compound; system; method; remark; log10 of the reaction probability per collision from the gas (300 °C, if the layer doesn't block it)
reaction Rh(CH2CHCHCH2)(Cp)* → Rh(CH2CHCHCH)(Cp)* + H* on Rh(111) precovered with 10.2 O per nm²; periodic surface cell of 1.57 square nanometres; harmonic transition-state theory on r²SCAN+rVV10//rev-vdW-DF2; "the same calculation in rev-vdW-DF2 missed its lab check on clean surfaces' barriers; any barrier to entering the layer is left out; the slab's lower magnetic state isn't used; may be too fast, as any rise to the separated fragments isn't counted"; -0.1
CH3CH2OH(ads) → CH3CHOH(ads) + H(ads) on Mo(110) at a PF3 precoverage of 3.6 nm⁻²; periodic surface cell of 1.12 square nanometres; harmonic transition-state theory on r²SCAN+rVV10//rev-vdW-DF2; "the same calculation in rev-vdW-DF2 missed its lab check on clean surfaces' barriers; any barrier to entering the layer is left out"; 0.0